| compound | space group | method | calculated onset energy in excess of the band gap E_g [eV] | lowest photon energy with direct absorption coefficient α_dir ≥ 10 μm⁻¹ [eV] | coefficient of direct absorption for 589 nm light [per μm] | ideal solar conversion efficiency of a 0.5 micron thick PV cell without phonon-assisted absorption [%] |
|---|---|---|---|---|---|---|
| Na₃Ni₂OsO₆ | C2/m | r2SCAN+U shifted to the HSE06 gap | 0.60 | 3.22 | 0.00 | 5.7 |